Formula & Space group & Case & Method & Remark & Result \\
\hline
As3 Mg4 & I$\bar{4}$3d, cubic & neutral arsenic monovacancy, 56-atom cell & MS0 & - & N(E) within ~0.4 eV of E$_{F}$ 0.367 states/eV per atom \\
Ca2 Pd4 Sb3 Zn1 & P$\bar{4}$m2, tetragonal & neutral antimony monovacancy (4-fold site), 30-atom cell, from the pure elements & PET-OMAD-S (machine-learned potential) & - & formation energy 1.91 eV \\
Au2 S3 Se1 Sn1 Sr1 & P1, triclinic & - & r²SCAN & - & orientationally averaged effective hole mass (harmonic average) 0.720 mₑ \\
Bi3 Ca2 In2 & C2/m, monoclinic & (110) face, 8.7 Å film & EV93 & - & electron work function 3.35 eV \\
Ca3AuSn3Ge2 & P-62m & (10-10) surface, 6.5 Å film & GGA-PBEsol & doubtful & electron work function 3.18 eV \\
Au3In & Pmmn & (001) surface, 20.5 Å film & OFR2 & - & N(E) within ~0.2 eV of E$_{F}$ 0.299 states/eV per atom \\
Pd1 Pt3 & P6$_{3}$/mmc, hexagonal & - & HISS & - & N(E) within ~0.2 eV of E$_{F}$ 1.065 states/eV per atom \\
Ce1 In4 Pd1 & Cmcm, orthorhombic & (110) face, 4.4 Å film & r²SCAN & - & electron work function 3.82 eV \\
Au4 Ga3 La2 Si1 & P$\bar{4}$m2, tetragonal & neutral silicon-on-gallium antisite (4-fold site), 30-atom cell, from the pure elements & PET-MAD-S 1.6 (machine-learned potential) & - & formation energy 0.24 eV \\
Cd5 S1 Te5 Zn1 & Pmm2, orthorhombic & neutral tellurium monovacancy (site 2 of 5), 24-atom cell, from the pure elements & r2SCAN+rVV10 & doubtful: it includes the strain energy of another functional's geometry & formation energy 2.98 eV \\
Br4 K1 Rb2 Tl1 & P2/m, monoclinic & tellurium-on-bromine substitution (next to 2 K, 3 Rb and 1 Tl), 1 in 16 & HSE & - & calculated widest gap in the density of states around E$_{F}$ 2.511 eV; calculated E$_{LUMO}$ − E$_{HOMO}$ 1.218 eV; M$_{tot}$ per cell 1 Bohr magnetons; largest local magnetic moment (spin contribution) 0.487 Bohr magnetons \\
Mg6 Sn2 Sr1 & P4/mmm, tetragonal & neutral strontium monovacancy, 36-atom cell, from the pure elements & optB88-vdW & doubtful: it includes the strain energy of another functional's geometry & formation energy 2.64 eV \\